HSE06 on r2SCAN geometries predicts that an H atom (neighbours Ga at 1.63 Å (which has 3 O), Zn at 1.77 Å (3 O); nearest O at 2.70 and 2.71 Å) at an O vacancy holding one H (charge 0; as H on metal; the missing O was bonded to 2 Ga and 1 Zn; nearest metals Zn at 1.8 Å, Ga at 1.9 Å, Ga at 1.9 Å, Zn at 3.2 Å and In at 3.3 Å) in non-crystalline InGaZnO4 (remark: not checked against measurements; a learned potential made the glass; it may ionize in a larger cell; this form is never the stable one in HSE06) has an A_iso(¹H) of 89 MHz, a smallest-magnitude principal value of the ¹H hyperfine tensor of 84.0 MHz, a second-strongest principal hyperfine coupling to the hydrogen-1 nucleus of 87.0 MHz and a ¹H HFCC (largest-magnitude principal component) of 95.0 MHz.